Q: What does r2SCAN+rVV10 with HSE06 band edges give for single-layer germanium monosulfide on a zirconium silicon selenide electrode (remark: this method failed a lab check: a barrier's change between two contacts, against spectra)?
A: The barrier height ΦBn is 1.573 eV and the barrier height ΦBp is 0.826 eV.

Task: estimate the r2SCAN with HSE06 band edges result for copper dialuminide deposited on diamond(001) (remark: this method failed its lab check).
Answer: barrier height ΦBn 4.68 eV and barrier height ΦBp 0.62 eV

Task: estimate the r2SCAN+rVV10 with HSE06 band edges result for single-layer MoSSe (S side down) on a niobium diselenide electrode (remark: this method failed a lab check: a barrier's change between two contacts, against spectra).
Answer: barrier height ΦBn 1.133 eV and barrier height ΦBp 0.815 eV

Q: What does r2SCAN+rVV10 with HSE06 band edges give for an antifluorite diiridium phosphide (111) contact to trigonal zirconium diselenide (0001) (remark: this method failed a lab check: a barrier's change between two metals on one substrate)?
A: The barrier height ΦBn is 0.14 eV and the barrier height ΦBp is 0.71 eV.

Task: estimate the r2SCAN with hybrid band edges result for the amorphous Ca2Ga2O5–4H-SiC interface (remark: a learned potential made the glass; this method failed a lab check: barrier for electrons).
Answer: electron tunneling barrier -0.782 eV

Q: What does r2SCAN with hybrid band edges give for the amorphous Y0.6Hf0.4O1.7–single-layer molybdenum disulfide interface (remark: a learned potential made the glass; this method failed its lab check)?
A: The electron tunneling barrier is 3.19 eV and the hole tunneling barrier is 0.718 eV.

Task: estimate the HSE06 result for interfacial bismuth impurity on silicon lattice sites, MoSi2(110) on Si(111) (1.95×10¹⁴ per cm²) (remark: a lone dopant may differ; an idealized interface; the same calculation in r2SCAN failed its lab check).
Answer: Schottky barrier height for electrons, φBn 0.28 eV and Schottky barrier height to p-type material, φBp 0.87 eV

Task: estimate the r2SCAN with HSE06 band edges result for Nb5Si3 on Si(111), with segregated P (remark: this method failed its lab check).
Answer: barrier height ΦBn 0.32 eV and barrier height ΦBp 0.80 eV

Task: estimate the r2SCAN+rVV10 with HSE06 band edges result for Fm-3m ThN(111) on P63/mmc MoTe2(0001) (remark: this method failed a lab check: a barrier's change between two metals on one substrate).
Answer: barrier height ΦBn 0.28 eV and barrier height ΦBp 0.93 eV

Q: What does r2SCAN with HSE06 band edges give for rhenium monosilicide deposited on silicon(110), with interfacial C (remark: this method failed its lab check)?
A: The barrier height ΦBn is 0.52 eV and the barrier height ΦBp is 0.60 eV.

Task: estimate the r2SCAN+rVV10 with HSE06 band edges result for a rhombohedral PdCoO2(0001) contact to rhombohedral nickel titanate (0001) (remark: this method failed a lab check: a barrier's change between two metals on one substrate).
Answer: barrier height ΦBn 1.15 eV and barrier height ΦBp 3.01 eV

Task: estimate the r2SCAN+rVV10 with HSE06 band edges result for Fd-3m LiZn(100) on F-43m CdTe(100) (remark: this method failed a lab check: a barrier's change between two metals on one substrate).
Answer: barrier height ΦBn 0.50 eV and barrier height ΦBp 0.79 eV

Task: estimate the r2SCAN with HSE06 band edges result for Gd5Si3 on Si(001) (remark: this method failed its lab check; 4f levels left out).
Answer: barrier height ΦBn 0.16 eV and barrier height ΦBp 0.96 eV

Q: What does r2SCAN with HSE06 band edges give for Sc2Pt deposited on gallium arsenide (001) (remark: this method failed its lab check)?
A: The barrier height ΦBn is 0.40 eV and the barrier height ΦBp is 0.83 eV.

Q: What does r2SCAN+rVV10 with HSE06 band edges give for single-layer tin monosulfide on a gallium(010) electrode (remark: the sheet didn't stay whole; this method failed a lab check: a barrier's change between two contacts, against spectra)?
A: The barrier height ΦBn is 0.883 eV and the barrier height ΦBp is 1.255 eV.

Q: What does r2SCAN with HSE06 band edges give for PtBi2 on AlN(000-1) (remark: this method failed its lab check)?
A: The barrier height ΦBn is 3.25 eV and the barrier height ΦBp is 2.36 eV.

Task: estimate the r2SCAN+rVV10 with HSE06 band edges result for a monoclinic niobium triselenide (001) contact to monoclinic HZO(001) [ferroelectric hafnia (100)] (remark: this method failed a lab check: a barrier's change between two metals on one substrate).
Answer: barrier height ΦBn 2.36 eV and barrier height ΦBp 3.35 eV

Task: estimate the r2SCAN+rVV10 with HSE06 band edges result for CoAl(110) on SrF2(110) (fluorite structure).
Answer: barrier height ΦBn 3.39 eV

Q: What does r2SCAN with HSE06 band edges give for YRh on InAlP2(001) (remark: this method failed its lab check)?
A: The barrier height ΦBn is 0.81 eV and the barrier height ΦBp is 1.42 eV.

Task: estimate the r2SCAN+rVV10 with HSE06 band edges result for a hexagonal Zr5Al3C(0001) contact to cubic barium fluoride (111) (remark: this method failed a lab check: a barrier's change between two metals on one substrate).
Answer: barrier height ΦBn 2.40 eV and barrier height ΦBp 6.44 eV

Q: What does r2SCAN+rVV10 with HSE06 band edges give for an A15 Nb3Au(110) contact to silicon carbide (110) [F-43m] (remark: this method failed a lab check: a barrier's change between two metals on one substrate)?
A: The barrier height ΦBn is 0.62 eV and the barrier height ΦBp is 1.60 eV.

Q: What does r2SCAN+rVV10 with HSE06 band edges give for a tetragonal molybdenum disilicide (110) contact to orthorhombic silver copper sulfide (001) (remark: this method failed a lab check: a barrier's change between two metals on one substrate)?
A: The barrier height ΦBn is 0.83 eV and the barrier height ΦBp is 0.30 eV.

Q: What does r2SCAN+rVV10 with HSE06 band edges give for Fm-3m InTe(111) on P63/mmc MoS2(0001) (remark: this method failed a lab check: a barrier's change between two metals on one substrate)?
A: The barrier height ΦBn is 0.36 eV and the barrier height ΦBp is 1.08 eV.

Task: estimate the r2SCAN+rVV10 with HSE06 band edges result for an orthorhombic ditungsten carbide (010) contact to hexagonal aluminum nitride (10-10) (remark: this method failed a lab check: a barrier's change between two metals on one substrate).
Answer: barrier height ΦBn 2.43 eV and barrier height ΦBp 3.22 eV

Task: estimate the r2SCAN with HSE06 band edges result for tantalum trialuminide deposited on aluminum nitride (000-1) (remark: this method failed its lab check).
Answer: barrier height ΦBn 1.65 eV and barrier height ΦBp 3.96 eV

Q: What does r2SCAN+rVV10 with HSE06 band edges give for a tetragonal tantalum dioxide (110) contact to rhombohedral KPrS2(0001) (remark: this method failed a lab check: a barrier's change between two metals on one substrate; 4f levels left out)?
A: The barrier height ΦBn is 2.75 eV and the barrier height ΦBp is 0.32 eV.

Task: estimate the r2SCAN+rVV10 with HSE06 band edges result for a rhombohedral Bi3Se4(0001) contact to hexagonal boron nitride (0001) (remark: this method failed a lab check: a barrier's change between two metals on one substrate).
Answer: barrier height ΦBn 3.49 eV and barrier height ΦBp 2.03 eV

Q: What does r2SCAN+rVV10 with HSE06 band edges give for a tetragonal niobium phosphide (001) contact to orthorhombic LaOS(111) (remark: this method failed a lab check: a barrier's change between two metals on one substrate)?
A: The barrier height ΦBn is 1.35 eV and the barrier height ΦBp is 1.16 eV.

Q: What does r2SCAN with HSE06 band edges give for ruthenium diboride deposited on aluminum antimonide (001) (remark: this method failed its lab check)?
A: The barrier height ΦBn is 0.92 eV and the barrier height ΦBp is 0.65 eV.

Task: estimate the r2SCAN+rVV10 with HSE06 band edges result for I4/mcm Ni2B(101) on P-3m1 BaMg2As2(0001) (remark: this method failed a lab check: a barrier's change between two metals on one substrate).
Answer: barrier height ΦBn 0.58 eV and barrier height ΦBp 0.99 eV

Q: What does r2SCAN+rVV10 with HSE06 band edges give for the CuPd(110)–rock salt-structured strontium oxide (001) interface?
A: The barrier height ΦBn is 2.40 eV.

Q: What does r2SCAN+rVV10 with HSE06 band edges give for a fcc silver(110) contact to monoclinic titanium trisulfide (001) (remark: this method failed a lab check: a barrier's change between two metals on one substrate)?
A: The barrier height ΦBn is 0.27 eV and the barrier height ΦBp is 0.82 eV.